Computed values

Within DFT-PBE, Ba4Bi2Pt (I-42d) is found to have a net magnetization of 0.00 μB per atom.
Cl2Eu2Te (P-3m1) was studied in DFT-PBE, where its net magnetization equals 2.80 μB per atom.
CsEuGeS4 (P21) was studied in r2SCAN+rVV10, where its net magnetization equals 0.86 μB per atom.
Within DFT-r2SCAN, F8PbSn (Cmmm) is found to have a net magnetization of 0.00 μB per atom.
BeMnNi (P63/mmc) was studied in DFT-r2SCAN, where its net magnetization equals 0.00 μB per atom.
Within r2SCAN+rVV10, O6TeV2 (C2/c) is found to have a net magnetization of 0.22 μB per atom.
Within DFT-PBE, B2BaIr5Ta (I4/mmm) is found to have a net magnetization of 0.00 μB per atom.
CuFeKS2 (Cm) was studied in DFT-r2SCAN, where its net magnetization equals 0.00 μB per atom.
NdPtSb (P63mc) was studied in DFT-PBEsol (remark: 4f moments left out), where its net magnetization equals 0.00 μB per atom.
GeSi3C4 (Pmn21) was studied in DFT-PBE, where its net magnetization equals 0.00 μB per atom.
BeMgS2 (I-42d) was studied in DFT-r2SCAN, where its net magnetization equals 0.00 μB per atom.
Cu3KS2 (P-3m1) was studied in DFT-r2SCAN, where its net magnetization equals 0.00 μB per atom.